Computed values

Calculations on Pb2FeCoO6 [Fm-3m, No. 225] (under 12 GPa pressure) with vdW-DF-cx yield a density of states within about 0.2 eV of the Fermi level of 0.571 states/eV per atom, a spin polarisation near the Fermi level of -9.64 % and a largest spin moment on one atom of 2.422 μB.
With r2SCAN, we obtain for TiW4Ru5 [P4/mmm, No. 123] a lattice constant a of 2.870 Å, a lattice constant c of 17.89 Å, a density of 14.52 g/cm³, a mean distance to the nearest neighbour of 2.689 Å, a shortest distance from W to its first shell of neighbours of 2.728 Å and a longest distance from W to its first shell of neighbours of 2.870 Å.
Calculations on PbAl2HfO6 [Imm2] with RPBE yield a calculated smallest direct gap of 3.446 eV.
With rev-vdW-DF2, we obtain for Ir3Pb [Pm-3m, No. 221] (remark: doubtful) a mean Fermi velocity of 2.119 10⁵ m/s.
With LDA, we obtain for ordered Si0.5Ge2.5P4 [Pm, No. 6] (under 3 GPa pressure) a calculated band gap of 0.0 eV.
With PBE, we obtain for rocksalt ScAs [Fm-3m, No. 225] (-1% equibiaxial strain in (001)) a density of 4.898 g/cm³, a mean distance to the nearest neighbour of 2.717 Å, a shortest distance from As to its first shell of neighbours of 2.717 Å, a longest distance from As to its first shell of neighbours of 2.754 Å and a strain normal to the (001) plane of 0.344 %.
With LDA, we obtain for Ti8CN3 [C222] (+3.6% biaxial strain in the (001) plane) a volume of 13 Å³ per atom.
With r2SCAN+D3(BJ), we obtain for TaVO5 [Pmn21, No. 31] (+1.6% equibiaxial strain in (010)) an energy relative to the unstrained cell of 7.146 meV/atom and a mean in-plane stress, positive in tension of 5.219 GPa.
With WC, we obtain for SrEu [Cmmm, No. 65] a density of states within about 0.4 eV of the Fermi level of 2.172 states/eV per atom and a largest spin moment on one atom of 6.926 μB.
With PBE+U, we obtain for EuFe6Co6B6 [R-3m, No. 166] a calculated gap between filled and empty bands at the mesh's k-points, which can be wider than the band gap (0 if under 0.1 eV) of 0.00 eV.
Calculations on LiMg4As3 [P-6m2, No. 187] with PET-OMAD-S (machine-learned potential) yield a lowest optical phonon at the zone centre (negative if imaginary) of -282.4 cm⁻¹.
With HSE06, we obtain for a nanosheet of ordered GeSe1.5S0.5 (in the Sn2Se3S lattice) a calculated smallest direct gap of 0.982 eV.